First-principles data

Crystal & Case & Method & Remark & Result \\
\hline
gas-phase reaction NbCl4(OiPr) → NbCl4 + OiPr & - & r²SCAN-D4//PBE0-D3(BJ) & not checked against measurements & bond-breaking enthalpy at 298 K 332.2 kJ/mol \\
the gas-phase reaction BMe2F → BMe2 + F & - & r²SCAN-D4//PBE0-D3(BJ) & not checked against measurements & bond-breaking enthalpy at 298 K 690.5 kJ/mol \\
gas-phase reaction LaMe3 → LaMe2 + Me & - & r²SCAN-D4//PBE0-D3(BJ) & not checked against measurements & bond-breaking enthalpy at 298 K 239.7 kJ/mol \\
gas-phase reaction TaHCl4 → TaCl4 + H & - & ωB97M(2)//PBE0-D3(BJ) & not checked against measurements & bond-breaking enthalpy at 298 K 245.5 kJ/mol \\
gas-phase reaction AlH → Al + H & - & ωB97M-V//PBE0-D3(BJ) & not checked against measurements & bond-breaking enthalpy at 298 K 306.5 kJ/mol; Gibbs free energy of reaction at 298 K and 1 bar 279 kJ/mol; Gibbs free energy of reaction at 500 K and 1 bar 260 kJ/mol; Gibbs free energy of reaction at 700 K and 1 bar 240 kJ/mol \\
gas-phase reaction Pt(MeCp)2 → Pt(MeCp) + MeCp & - & PBE0-D3(BJ) & not checked against measurements & bond-breaking enthalpy at 298 K 317.0 kJ/mol; ΔS(298 K, 1 bar) for the reaction 221 J/(mol K) \\
gas-phase reaction MoO2(acac)2 → MoO(acac)2 + O & acac: acetylacetonato & r²SCAN-D4//PBE0-D3(BJ) & not checked against measurements; a ground state's spin is unsure & bond-breaking enthalpy at 298 K 581.6 kJ/mol \\
gas-phase reaction Zr(NiPr2)(OMe)3 → Zr(OMe)3 + NiPr2 & - & r²SCAN-D4//PBE0-D3(BJ) & not checked against measurements & bond-breaking enthalpy at 298 K 328.6 kJ/mol \\
gas-phase reaction Ca(dmp)2 → Ca(dmp) + dmp & dmp: 3-dimethylaminopropyl & CCSD(T)//PBE0-D3(BJ) & not checked against measurements & bond-breaking enthalpy at 298 K 287.1 kJ/mol \\
gas-phase reaction SeH(hmds) → SeH + hmds & hmds: bis(trimethylsilyl)amido & ωB97M(2)//PBE0-D3(BJ) & not checked against measurements & bond-breaking enthalpy at 298 K 261.6 kJ/mol \\
the gas-phase reaction Ru(CO)4(thf) → Ru(CO)4 + THF & thf: tetrahydrofuran & CCSD(T)//PBE0-D3(BJ) & - & bond-breaking enthalpy at 298 K 62.9 kJ/mol \\
the gas-phase reaction Ag(tfac) → Ag + tfac & tfac: trifluoroacetylacetonato & CCSD(T)//PBE0-D3(BJ) & not checked against measurements & bond-breaking enthalpy at 298 K 253.7 kJ/mol \\